When Cu migration by the vacancy mechanism in Ni3Si [Pm-3m] (on Ni's site, paired with a vacancy of Ni) is calculated with PBEsol on r2SCAN geometries (remark: not checked against measurements), the vacancy–solute binding energy, positive for attraction is 0.07 eV.

When Sc migration by the vacancy mechanism in TiSi2 [Fddd] (on Ti's site, paired with a vacancy of Ti, axes a < b < c) is calculated with optB86b-vdW on r2SCAN geometries (remark: not checked against measurements), the vacancy–solute binding energy, positive for attraction is 0.11 eV.

We ran optB86b-vdW on r2SCAN geometries on vacancy-mediated migration of Li in AlOs [No. 221] (occupying the Al lattice site, associated with a missing Al atom) (remark: not checked against measurements; a lower, disordered structure isn't counted; in the lowest pair an atom of Os has filled the Al vacancy and left its own site empty) and found that its vacancy–solute binding energy, positive for attraction is 0.30 eV.

When vacancy-mediated migration of Sc in Al3Nb [No. 139] (occupying the Al lattice site, associated with a missing Al atom) is calculated with RPBE on r2SCAN geometries (remark: not checked against measurements), the vacancy–solute binding energy, positive for attraction is 0.02 eV.